Computed values

compound	case	theory	remark	log10 of the reverse rate constant in s⁻¹ at 250 °C
clean ruthenium (0001) surface	reaction C12H28NSi* → CH2* + C11H26NSi* at a full inhibitor layer of (dimethylamino)dimethyl(octyl)silane (bound by SiMe2(nOct)(NMe2) → SiC12H28N* + ½ H2; 1.9 per nm²), simulation cell cross-section 1.57 nm²	transition-state theory on rev-vdW-DF2//r2SCAN+rVV10	r2SCAN+rVV10 missed its lab check on layers' densities and losses; some of the layer's molecules broke further as it was packed; the products may lie far above their lowest places; the reference surface relaxed to a lower form; with estimated vibrations	10.3